Computed values

Crystal  System  Method  Remark  Result
amorphous indium zinc oxide with an atomic In:Zn ratio of 5:1  In atom (bonded to 5 O; 3.96 Å from the defect) at an O vacancy (charge 0; the missing O was bonded to 3 In; nearest metals In at 1.7 Å, In at 1.8 Å, In at 2.1 Å, In at 3.5 Å and In at 3.8 Å)  HSE06 on r²SCAN geometries  such values missed their lab check, which had only other elements; a learned potential made the glass; it may ionize in a larger cell  quadrupole coupling C_Q of ¹¹⁵In 240 MHz
amorphous indium gallium oxide with an atomic In:Ga ratio of 1:2  In atom (bonded to 6 O; 3.93 Å from the defect) at an O vacancy (charge 0; the missing O was bonded to 2 In and 1 Ga; nearest metals In at 1.6 Å, Ga at 1.8 Å, In at 2.7 Å, Ga at 3.0 Å and Ga at 3.3 Å)  r2SCAN meta-GGA  such values missed their lab check, which had only other elements; a learned potential made the glass  quadrupole coupling C_Q of ¹¹⁵In -179 MHz; field-gradient asymmetry η 0.74
amorphous 3:2:1 indium-gallium-zinc oxide  In atom (bonded to 5 O at 2.04 to 2.17 Å), pristine, quenched model 8  LAK on r²SCAN geometries  such values missed their lab check, which had only other elements; a learned potential made the glass  quadrupole coupling C_Q of ¹¹⁵In -211 MHz
amorphous indium gallium oxide with an atomic In:Ga ratio of 2:1  In atom (bonded to 5 O at 2.06 to 2.19 Å), pristine, quenched model 4  LAK on r²SCAN geometries  such values missed their lab check, which had only other elements; a learned potential made the glass  quadrupole coupling C_Q of ¹¹⁵In -155 MHz
amorphous 5:1:6 indium-gallium-zinc oxide  In atom (bonded to 5 O; 2.95 Å from the defect) at interstitial H (charge +1; as a hydroxyl; nearest metals Zn at 2.4 Å, Ga at 2.5 Å, In at 2.7 Å, In at 2.7 Å and In at 3.0 Å)  LAK on r²SCAN geometries  such values missed their lab check, which had only other elements; a learned potential made the glass; includes a lasting rearrangement of the glass  quadrupole coupling C_Q of ¹¹⁵In 260 MHz
amorphous indium gallium oxide with an atomic In:Ga ratio of 3:1  In atom (bonded to 6 O; 3.29 Å from the defect) at interstitial H (charge -1; as H on metal; nearest metals In at 1.8 Å, Ga at 2.1 Å, In at 2.7 Å, In at 2.9 Å and In at 3.3 Å)  LAK on r²SCAN geometries  such values missed their lab check, which had only other elements; a learned potential made the glass; usually not the lowest form at this charge  quadrupole coupling C_Q of ¹¹⁵In -185 MHz
amorphous 10:1:1 indium-gallium-zinc oxide  In atom (bonded to 6 O; 3.84 Å from the defect) at an O vacancy holding one H (charge +1; as H on metal; the missing O was bonded to 3 In and 1 Zn; nearest metals In at 2.2 Å, In at 2.3 Å, Zn at 2.7 Å, In at 2.7 Å and Zn at 3.6 Å)  r2SCAN meta-GGA  such values missed their lab check, which had only other elements; a learned potential made the glass  quadrupole coupling C_Q of ¹¹⁵In -134 MHz; field-gradient asymmetry η 0.58
amorphous 2:1:2 indium-gallium-zinc oxide  In atom (bonded to 5 O; to 6 O without the defect; 2.12 Å from the defect) at an O vacancy with one H 2.1 Å away (charge -1; as H on metal; the missing O was bonded to 3 In and 1 Zn; the metals nearest to the vacant site are Zn at 1.7 Å, In at 1.7 Å, In at 2.1 Å, In at 2.6 Å and Zn at 3.6 Å)  LAK on r²SCAN geometries  such values missed their lab check, which had only other elements; a learned potential made the glass; it may ionize in a larger cell; metals trap two of the electrons, and in HSE06 such forms are almost never as stable as charge +1  quadrupole coupling C_Q of ¹¹⁵In 188 MHz
In2O3 in the amorphous phase  In atom (bonded to 6 O at 2.09 to 2.23 Å), pristine, quenched model 5  r²SCAN with semicore states  such values missed their lab check, which had only other elements; a learned potential made the glass  quadrupole coupling C_Q of ¹¹⁵In -142 MHz
amorphous 4:1:1 indium-gallium-zinc oxide  In atom (bonded to 6 O; 2.64 Å from the defect) at interstitial H (charge +1; as a hydroxyl; nearest metals Zn at 2.5 Å, In at 2.6 Å, In at 2.6 Å, In at 3.3 Å and Zn at 3.4 Å)  HSE06 on r²SCAN geometries  such values missed their lab check, which had only other elements; a learned potential made the glass  quadrupole coupling C_Q of ¹¹⁵In -249 MHz
amorphous indium zinc oxide with an atomic In:Zn ratio of 2:1  In atom (bonded to 6 O; 3.81 Å from the defect) at an O vacancy holding two H (charge 0; as two H on metals; the missing O was bonded to 4 In; nearest metals In at 1.9 Å, In at 2.1 Å, In at 2.4 Å, In at 2.6 Å and In at 3.4 Å)  r2SCAN meta-GGA  such values missed their lab check, which had only other elements; a learned potential made the glass  quadrupole coupling C_Q of ¹¹⁵In 224 MHz; field-gradient asymmetry η 0.80
amorphous 2:3:1 indium-gallium-zinc oxide  In atom (bonded to 6 O; 3.70 Å from the defect) at interstitial H (charge +1; as a hydroxyl; nearest metals Ga at 2.5 Å, In at 2.7 Å, In at 2.9 Å, Zn at 3.1 Å and Ga at 3.1 Å)  r2SCAN meta-GGA  such values missed their lab check, which had only other elements; a learned potential made the glass  quadrupole coupling C_Q of ¹¹⁵In -138 MHz; field-gradient asymmetry η 0.56
amorphous 3:1:1 indium-gallium-zinc oxide  In atom (bonded to 5 O at 2.09 to 2.17 Å) (the higher in coupling of 2 such), pristine, quenched model 8  r²SCAN with semicore states  such values missed their lab check, which had only other elements; a learned potential made the glass  quadrupole coupling C_Q of ¹¹⁵In 264 MHz
amorphous In-Ga-Zn oxide (In:Ga:Zn = 5:1:3)  In atom (bonded to 6 O; to 5 O without the defect; 3.16 Å from the defect) at an O vacancy holding one H (charge -1; as H on metal; the missing O was bonded to 2 In and 2 Zn; nearest metals In at 1.6 Å, In at 2.0 Å, Zn at 2.1 Å, Zn at 3.2 Å and Zn at 3.5 Å)  HSE06 on r²SCAN geometries  such values missed their lab check, which had only other elements; a learned potential made the glass; metals trap two of the electrons, and in HSE06 such forms are almost never as stable as charge +1; the sign means little, as η is near 1  quadrupole coupling C_Q of ¹¹⁵In -343 MHz
amorphous 1:4:1 indium-gallium-zinc oxide  In atom (bonded to 6 O; 3.24 Å from the defect) at an O vacancy (charge +2; the missing O was bonded to 1 In and 2 Ga; nearest metals In at 1.8 Å, Ga at 2.2 Å, Ga at 2.5 Å, In at 3.2 Å and Ga at 3.5 Å)  LAK on r²SCAN geometries  such values missed their lab check, which had only other elements; a learned potential made the glass; includes a lasting rearrangement of the glass  quadrupole coupling C_Q of ¹¹⁵In -68 MHz
amorphous indium zinc oxide with an atomic In:Zn ratio of 1:2  In atom (bonded to 4 O; to 5 O without the defect; 2.41 Å from the defect) at an O vacancy holding two H (charge 0; as two H on metals; the missing O was bonded to 2 In and 1 Zn; nearest metals Zn at 1.8 Å, In at 1.9 Å, In at 2.4 Å, In at 3.1 Å and Zn at 3.6 Å)  LAK on r²SCAN geometries  such values missed their lab check, which had only other elements; a learned potential made the glass  quadrupole coupling C_Q of ¹¹⁵In 187 MHz